Calculated properties

Formula; Theory; Distance between the newly bonded Si and P atoms in the first product [Å]; Mayer bond order (MBO) of the newly formed Si–P bond in the first product; Hirshfeld charge of Si in the first product [e]; r_H–Br (new bond in product 2) [Å]; Mayer bond index for the H-Br bond formed in the second product
the gas-phase protolysis SiBr4 + PH3 → PH2SiBr3 + HBr; ωB97X-D3(BJ); 2.22; 1.12; 0.23; 1.42; 0.99